Ag₃CuHg₂Se₄Si₂Te₄ (C2) was studied in r2SCAN, where its median energy of the optical transitions equals 3.648 eV and its energy of mixing from Cu2HgSiSe2Te2 and Ag2HgSiSe2Te2 in the Aem2 structure equals -7.501 meV/atom. Pd3Ni3AgAu2In6 (R3) was studied in LDA (remark: doubtful: it includes the strain energy of another functional's geometry), where its formation energy equals -0.28 eV/atom. Within PBEsol, the (010) face of As₄Sc₅Se (Immm) (film thickness 10.8 Å) is found to have a surface energy of 0.73 J/m2. Within PBEsol, a gallium-for-tin substitution in MnO₈SbSn₂ (Cmmm) (sublattice concentration 1/4) is found to have a density of states within about 0.4 eV of the Fermi level of 0.125 states/eV per atom, a spin polarisation near the Fermi level of -68.38 %, a net spin moment of the cell of 5.056 μB and a largest spin moment on one atom of 2.232 μB. Within r2SCAN, SrGe₂ (strontium digermanide) (R3̄m) is found to have a lattice constant a of 4.108 Å, a lattice constant c of 32.01 Å, a density of 4.959 g/cm³, a mean distance to the nearest neighbour of 2.773 Å and a shortest distance between two atoms of 2.565 Å. Nb2Mo6CN7 (P3m1) was studied in HSE06 (remark: doubtful: it includes the strain energy of another functional's geometry), where its formation energy equals -0.57 eV/atom. Within PBEsol, a slab cut parallel to the (101̄1) plane of Co-Pd-Ni compound Co₂PdNi₂ (~9 Å thick, indexed on the ordered crystal's axes, outermost Pd replaced by Cu) is found to have a work function of 4.74 eV. BaGdO₃ (barium gadolinium oxide) (R3̄c) was studied in HSE06, where its density of states within about 0.2 eV of the Fermi level equals 0.140 states/eV per atom, its spin polarisation near the Fermi level equals 100 % and its largest spin moment on one atom equals 6.791 μB. Within WC, half-Heusler GePtTi is found to have a calculated widest gap near the Fermi level of 0.875 eV and a calculated gap between filled and empty levels of 0.875 eV. TaTiMoAl8Ni (P3m1) was studied in optB88-vdW, where its density of states within about 0.4 eV of the Fermi level equals 0.432 states/eV per atom. A chlorine-for-oxygen substitution in Sr₄IrO₆ (strontium iridium oxide) (R3̄c) (with 8.33% chlorine) was studied in PBEsol, where its net spin moment of the cell equals 1 μB and its largest spin moment on one atom equals 0.337 μB. Neutral nitrogen in an interstitial position in Ni-Cu-In compound Ni₄CuIn (F4̄3m) (24 atoms/cell) was studied in HSEsol (remark: not the ground state; doubtful), where its density of states within about 0.4 eV of the Fermi level equals 0.560 states/eV per atom.